{"compound": "FeCu3", "space_group": "Cmcm", "method": "PBEsol", "D_calc [g/cc]": 8.921, "mean NN distance [Å]": 2.504, "lattice parameter a [Å]": 5.036, "lattice constant b [Å]": 8.852, "c lattice constant [Å]": 4.117, "mean bond length between the Cu site and its 12 nearest neighbours [Å]": 2.532}
{"compound": "Rh5Ca", "space_group": "P6/mmm", "method": "r²SCAN", "D_calc [g/cc]": 9.127, "mean NN distance [Å]": 2.680, "lattice parameter a [Å]": 5.226, "c lattice constant [Å]": 4.266, "Rh-site bond distance averaged over the first neighbor shell [Å]": 2.613}
{"compound": "Sn3Se2Te", "space_group": "Cmc21", "method": "r2SCAN+rVV10", "D_calc [g/cc]": 4.954, "mean NN distance [Å]": 2.755, "lattice parameter a [Å]": 11.85, "lattice constant b [Å]": 11.51, "c lattice constant [Å]": 6.309, "minimum distance from Sn to any other atom [Å]": 2.711}
{"compound": "CdGeP2", "space_group": "Cm", "measured": "CdGeP2 (chalcopyrite, I-42d): density = 4.48 g/cm³", "method": "PBEsol", "D_calc [g/cc]": 4.504, "mean NN distance [Å]": 2.361, "lattice parameter a [Å]": 6.961, "lattice constant b [Å]": 3.997, "c lattice constant [Å]": 6.946, "β (conventional cell) [deg]": 109.6}